DFT results

HSE06 run on vanadium atom replacing one tungsten atom in a freestanding 2H-phase WS2 monolayer biaxially stretched by 4% (remark: such values missed their lab check) finished: (0/−) defect level above the top of the valence band = 0.72 eV, (0/−) defect level below the bottom of the conduction band = 0.66 eV, (0/-1) charge transition level relative to the vacuum level = -5.17 eV
rev-vdW-DF2 run on CH3CH(CH3)NC(CH3)NC(CH2)CH3 adsorbed on δ-Ni2Si(100) (b < a < c setting) with Ni termination finished: minimum bond length from adsorbed-species carbon to surface nickel = 2.07 angstrom, minimum bond length from adsorbed-species nitrogen to surface silicon = 1.83 angstrom, minimum bond length from adsorbed-species nitrogen to surface nickel = 1.92 angstrom, longest intra-adsorbate C-C bond length = 1.53 angstrom, r_max(C–N), adsorbate-internal bonds = 1.48 angstrom
PBEsol + non-self-consistent spin-orbit coupling on rescaled r²SCAN geometries run on Rh (rhodium metal) (Fm-3m), free-standing 0.95 nm thick (100) film, 5 monolayers, 300 K, transport along [001] (remark: not checked against measurements) finished: ballistic conductance per unit width = 21.6 G₀/nm, Sharvin conductance per unit area = 1.77 ×10¹⁵ S/m², conductance per unit cross section relative to bulk in the ballistic limit = 0.756, CRTA conductivity divided by the bulk value at identical τ = 0.541
r2SCAN run on ScAl7N8 (Cm), Sc-site Co (CoSc), ordered alloy finished: unpaired electron count at charge +2 = 0.0, unpaired electron count at charge 0 = 4, unpaired electron count at charge -1 = 3, Co local moment for q = 0 (PAW sphere) = 2.85 μ_B, Co local moment for q = -1 (PAW sphere) = 2.46 μ_B
r²SCAN-D4//ωB97X-D3(BJ) run on gas-phase ion-pair formation e⁻ + GaMe(OtBu) → Ga(OtBu)⁺ + CH3⁻ + e⁻ (remark: not checked against measurements) finished: 0 K thermochemical limit for the reaction = 9.57 eV
rev-vdW-DF2 run on Zn(hfac) adsorbed on Ru(0001), hfac: hexafluoroacetylacetonate (remark: some starts fell apart, so it may be short-lived) finished: r_max(C–F), adsorbate-internal bonds = 1.38 angstrom
a collision-limit estimate on PBE0-D3(BJ) run on gas-phase reaction CrF → Cr + F (remark: not checked against measurements) finished: log10(k∞,max/s⁻¹) at 200 °C = -36.1, log10(k∞,max/s⁻¹) at 300 °C = -27.2, log10(k∞,max/s⁻¹) at 400 °C = -20.9
transition-state theory on ωB97M(2)//PBE0-D3(BJ) run on gas-phase reaction Ba(OtBu)2 → Ba(OH)(OtBu) + Me2C=CH2 (remark: not checked against measurements) finished: log10[k∞(200 °C)/s⁻¹] = -15.8, log10[k∞(300 °C)/s⁻¹] = -10.8, log10[k∞(400 °C)/s⁻¹] = -7.2
r²SCAN ΔSCF run on In-Ga-Zn oxide (amorphous, 3:1:1 metal atomic ratio), O atom (neighbours Zn at 1.90 Å (which has 4 O), Zn at 1.91 Å (5 O), In at 2.01 Å (4 O); 1.8 Å from the defect) at an O vacancy holding one H (charge -1; as H on metal; the missing O was bonded to 2 In and 2 Zn; nearest metals Ga at 1.6 Å, In at 1.6 Å, Zn at 2.1 Å, Ga at 3.2 Å and Zn at 3.4 Å) (remark: not checked against measurements; a learned potential made the glass; it may ionize in a larger cell; metals trap two of the electrons, and in HSE06 such forms are almost never as stable as charge +1; without the cell's charged background, about 0.2 eV higher per unit of positive charge) finished: O 1s chemical shift in binding energy, referenced to the average of all O sites in the defect-free film = -1.32 eV
PBE0-D3(BJ)//ωB97X-D3(BJ) run on LaHCl + Cl⁻ channel of DEA to gaseous LaHCl2 (remark: not checked against measurements) finished: 0 K thermochemical limit for the reaction = 1.73 eV
B2GP-PLYP-D3(BJ)//ωB97X-D3(BJ) run on gas-phase dissociative ionization e⁻ + MgCl(OtBu) → Mg(OtBu)⁺ (rearranged) + Cl + 2 e⁻ (remark: not checked against measurements) finished: 0 K thermochemical limit for the reaction = 11.85 eV
r2SCAN run on amorphous InGaZnO4, O atom (bonded to 1 In, 1 Ga and 2 Zn; 3.15 Å from the defect) at an O vacancy holding two H (charge 0; as two H on metals; the missing O was bonded to 1 Ga and 2 Zn; nearest metals Zn at 1.5 Å, Zn at 2.7 Å, Zn at 2.8 Å, Zn at 3.5 Å and Ga at 3.5 Å) (remark: such values missed their lab check; a learned potential made the glass; the structure isn't a minimum in HSE06; includes a lasting rearrangement of the glass) finished: ¹⁷O quadrupole coupling constant (C_Q) = 4.56 MHz, η (EFG) = 0.75